1. rhombohedral InScMgSiO$_6$ (No. 146), with the lattice vectors of MgAlInSiO$_6$: HSE06 calculated E$_g$^dir 5.699 eV
2. triclinic C$_{10}$H$_8$Br$_2$F$_2$N$_2$Pd (No. 2): rVV10 calculated E$_g$^dir 2.368 eV
3. rhombohedral Hg$_3$ZnS$_4$ (No. 160): HSE06 calculated E$_g$^dir 0.815 eV
4. rhombohedral ZnKN$_3$O$_6$ (No. 146), with the lattice vectors of KCdN$_3$O$_6$: HSE06 calculated E$_g$^dir 4.147 eV